Calculated properties

Crystal, Space group, Case, Method, Remark, Result
intermediate of the gas-phase ligand exchange Ru(C2H5)Cp(CO)2 + Al(CH3)3 → Ru(CH3)Cp(CO)2 + Al(C2H5)(CH3)2, -, "spin singlet, original and newly formed bonds coexisting", ωB97X-D3(BJ), -, Al–C distance (bond formed in the reaction) 2.30 angstrom; Mayer bond order of the Al–C bond formed in the reaction 0.32
beta1-Cu3Al, -, -, r2SCAN, not checked against measurements; the lattice has imaginary phonons at 295 K in one or more functionals, "squared intraband plasma frequency in energy units, ħ²ω_p² 85.7 eV²"
near-interface Si_C in SiO2/4H-SiC (polar faces), -, "depth 0.4 Å in 4H-SiC from interface 2, C-face (000-1) 4H-SiC/SiO2, 4-fold Si-coordinated site", HSE06, one site in one model; this method missed its lab check, "(+1/0) charge transition level above the VBM of 4H-SiC 0.37 eV; (+1/0) level below EC of 4H-SiC 2.76 eV; E(+1/0) − EV, with EV of amorphous SiO2 2.72 eV; E_CBM(a-SiO2) − ε(+1/0) 4.75 eV"
"(111) facet of Al3Sc, Al/Sc-terminated, with adsorbed CH", -, in-plane cell area 1.16 nm², RPBE//rev-vdW-DF2, "not checked against measurements; the surface itself rearranges; may be far too high, as forms that rebuild the surface were set aside", "average formation energy per adsorbate with respect to CH4 and H2 gases, 8.6 adsorbates/nm² 1.65 eV; average formation energy per adsorbate with respect to CH4 and H2 gases, 9.5 adsorbates/nm² 1.68 eV"
the gas-phase ion-pair formation e⁻ + NEtMe → C2H5⁻ + NMe⁺ (rearranged) + e⁻, -, parent molecule: ethylmethylaminyl radical, r2SCAN-D4//ωB97X-D3(BJ), not checked against measurements, 0 K thermochemical threshold energy 10.95 eV
cyclo[CCCCHCHCH](ads) → CCHCHCHCC(ads) on Ir(211), -, -, r2SCAN+rVV10//rev-vdW-DF2, not checked against measurements, reaction energy with each species adsorbed separately -0.47 eV
Cu2O(100) with 5.6 bridging OH per nm² (a model of copper's native oxide), -, "reaction O-[C6H11]* + HfCl4 → O-HfCl3* + [C6H11]Cl at a full inhibitor layer of 3-hexyne (bound by hexyne + H* → C6H11*; 2.8 per nm²), less one molecule per cell,, 1.43 nm² cell", r2SCAN+rVV10, "a surface atom is drawn up, over an unknown barrier; an unconfirmed saddle; other bonds change too", interatomic distance between the reacting carbon and chlorine atoms at the transition state 1.72 angstrom; interatomic distance between the reacting hafnium and oxygen atoms at the transition state 1.84 angstrom; interatomic distance between the reacting carbon and oxygen atoms at the transition state 2.25 angstrom; interatomic distance between the reacting hafnium and chlorine atoms at the transition state 3.71 angstrom
"amorphous SiO2 with 4.1 OH per nm², carrying the product of O-H* + MoOF4 → O-MoOF3* + HF", -, "reaction MoOF3* + H2 → MoHF3(OH)*, 1.45 nm² cell, gas at 10 Pa", transition-state theory on rev-vdW-DF2//r2SCAN+rVV10, not checked against measurements; one patch of a glass that a learned potential made; the slab has a lower form; with estimated vibrations, decadic logarithm of the rate coefficient in s⁻¹ for reaction out of the adsorbed state at 250 °C -12.6
A-type La2O3, -, nitrogen interstitial defect (N(i)), HSE06, a lower state may be missing; the guest may have taken a host atom's site; r2SCAN misplaces the host's 4f levels; the host's gap may be too narrow; this method missed its lab check, (−1/−3) level relative to the valence band maximum 3.27 eV; (−1/−3) level's depth below the conduction band minimum 2.01 eV
baddeleyite-type HfO2, -, "rhodium interstitial defect (Rh(i)), net magnetization 1 μB (q = +2), 0 μB (q = +1)", r2SCAN, -, mass-weighted lattice relaxation ΔQ between the +2 and +1 charge states 2.44 amu^½ Å; ΔR_max between charge states +2 and +1 0.16 angstrom
amorphous phase of In-Ga-Zn-O with 1:4:1 cation stoichiometry, -, "Ga atom (bonded to 4 O; 3.14 Å from the defect) at an O vacancy holding one H (charge +1; as H on metal; the missing O was bonded to 3 Ga; nearest metals Ga at 1.8 Å, Ga at 2.3 Å, Ga at 2.8 Å, Ga at 3.0 Å and Ga at 3.1 Å)", r2SCAN, "not checked against measurements; a learned potential made the glass; without the cell's charged background, about 0.2 eV higher per unit of positive charge; with the core hole its sign may differ", initial-state Ga 1s core-level binding energy shift relative to the Ga average in the defect-free film -0.25 eV; change in the atom's initial-state Ga 1s binding energy on introducing the defect 0.02 eV
amorphous phase of In-Ga-Zn-O with 4:1:1 cation stoichiometry, -, "Zn atom (bonded to 5 O; to 4 O without the defect; 2.64 Å from the defect) at interstitial H (charge -1; as a hydroxyl; nearest metals In at 2.5 Å, Zn at 2.6 Å, In at 2.7 Å, In at 2.7 Å and In at 3.0 Å)", r2SCAN, "such values missed their lab check; a learned potential made the glass; it may ionize in a larger cell; metals trap two of the electrons, and in HSE06 such forms are almost never as stable as charge +1", ⁶⁷Zn quadrupolar coupling constant C_Q -23.7 MHz; quadrupole asymmetry parameter η 0.29
"vacancy-compensated B-doped ZrO2 in the antipolar Pbca structure, 12.5% B on cation sites, 3.12% V_O on O sites", -, "stress-free, Zr28B4O62 SQS supercell, one configuration", HSE06 on r2SCAN+rVV10 geometries, not checked against measurements; the polar phase is strongly distorted, relative energy with respect to the ferroelectric Pca2_1 phase 0.9 meV per formula unit
"SiO2 etching in water (cluster SiF3-OSi(OH)3, Si-O bond broken by 2 HF)", -, "extra explicit H2O: 3, etchant: 1 mol/L, preassociated, mechanism: associative", LC-ωPBE-D3(BJ)/SMD//B3LYP-D4, this method missed its lab check, "G_rel of the 3rd intermediate (adduct, T = 25 °C, zero at isolated reactants) -6.9 kJ mol⁻¹; free energy of the Si–O bond-breaking transition state TS4 relative to the isolated reactants at 25 °C 7.7 kJ mol⁻¹; ΔG of the product complex vs. separated reactants (25 °C) -7.0 kJ mol⁻¹"
the gas-phase dissociative ionization e⁻ + RuO2Br → RuO2⁺ + Br + 2 e⁻, -, -, r2SCAN-D4//ωB97X-D3(BJ), not checked against measurements, 0 K thermochemical threshold energy 12.96 eV
Cr on Mo's site beside O on S's site in free-standing monolayer 2H-MoS2, -, -, r2SCAN+rVV10, such values missed their lab check, (+1/0) level relative to the valence band maximum -0.20 eV; (+1/0) level's depth below the conduction band minimum 1.97 eV; ε(+1/0) vs. vacuum -6.36 eV; (0/−1) level relative to the valence band maximum 1.53 eV; (0/−1) level's depth below the conduction band minimum 0.24 eV; ε(0/-1) vs. vacuum -4.63 eV
amorphous Ga-Zn oxide (Ga:Zn = 1:5), -, "O atom (bonded to 1 Ga and 2 Zn; 3.71 Å from the defect) at an O vacancy holding two H (charge +2; as one H on metal and a hydroxyl; the missing O was bonded to 4 Zn; nearest metals Zn at 2.1 Å, Zn at 2.2 Å, Zn at 2.3 Å, Zn at 2.8 Å and Zn at 3.7 Å)", LAK on r2SCAN geometries, such values missed their lab check; a learned potential made the glass, C_Q (e²qQ/h) of ¹⁷O 5.80 MHz
tetragonal (P42/nmc) phase of Hf0.5Zr0.5O2 with cation-site V on 6.25% of cation sites and anion-site N on 3.12% of anion sites, -, "stress-free, Hf15Zr15V2O62N2 SQS supercell, one configuration", LDA, not checked against measurements, shortest pseudocubic lattice parameter 5.010 angstrom; intermediate pseudocubic lattice parameter 5.017 angstrom; longest edge of the pseudocubic cell 5.129 angstrom
"decomposition HCN* → CN* + H* over Si-terminated IrSi(011), indexed with b < a < c", -, -, harmonic transition-state theory on optB88-vdW//rev-vdW-DF2, the same calculation in rev-vdW-DF2 missed its lab check on barriers, "log10 of the forward rate coefficient in s⁻¹ at 200 °C 3.6; log10 of the forward rate coefficient in s⁻¹ at 300 °C 5.3; log10 of the forward rate coefficient in s⁻¹ at 400 °C 6.5; lg(k_rev/s⁻¹) at 300 °C, site-normalised, unit coverages 4.5; log10 of the probability of reaction per surface impingement from the gas at 300 °C -2.0"
4H-SiC, P63mc, "B on C's site next to F on C's site, 4H polytype, charge +1, spin 1/2, on the quasi-cubic site of C and the quasi-cubic site of C, about C1 symmetry, nucleus: C with 4 Si at 1.84 to 1.89 Å, 1.84 Å from the atom with the most spin", DD-PBE0 on HSE06 geometries, this charge is never the stable one, "isotropic HFCC for ¹³C 7.11 MHz; dipolar part of the ¹³C hyperfine interaction, (A∥ − A_iso)/2 3.20 MHz; net unpaired spin inside the atomic Voronoi polyhedron 0.034 electrons"
gaseous Pt(CO)3, -, name: tricarbonylplatinum, r2SCAN-D4//ωB97X-D3(BJ), -, ionization energy (adiabatic) 8.72 eV
an isolated pair of neutral N and Sc atoms, -, "lowest electronic state found, head-on collision, by centre-of-mass energy", scalar-relativistic LDA, not checked against measurements, closest-approach distance at 1 eV 1.197 angstrom; closest-approach distance at 3 eV 1.155 angstrom; closest-approach distance at 10 eV 1.055 angstrom; closest-approach distance at 30 eV 0.910 angstrom; closest-approach distance at 100 eV 0.724 angstrom; closest-approach distance at 1000 eV 0.3405 angstrom
AlN(0001) with 75% NH2 and 25% NH3 on the top-layer Al sites, -, "surface Al atom (bonded to 3 N, and to Cl of the adsorbate; 2.0 Å below the adsorbate-free surface's top heavy atom) beside reacted SiCl4 (split into Cl3H2NSi (with NH2 from the slab, with no bond to the surface) and Cl (on Al)), areal coverage of 1.00 per square nanometer", r2SCAN+rVV10, the slab has an unscreened polarization field; other products may be lower, length of the Al–N bond 1.87 angstrom; r(Al_surf–Cl_ads) 2.22 angstrom
hydroxylated wurtzite ZnO(0001) surface with a bridging OH density of 5.6 nm⁻², -, "reaction O-H* + InMe3 → O-InMe2* + CH4 (first ligand exchange), A = 1.08 nm² per surface cell", rev-vdW-DF2//r2SCAN+rVV10, r2SCAN+rVV10 missed its lab check on barriers; the polar slab has an unscreened field, "activation barrier relative to the adsorbed state 0.70 eV; apparent activation energy (TS relative to the separated reactants) -0.38 eV; Ea,rev (from adsorbed products) 1.61 eV"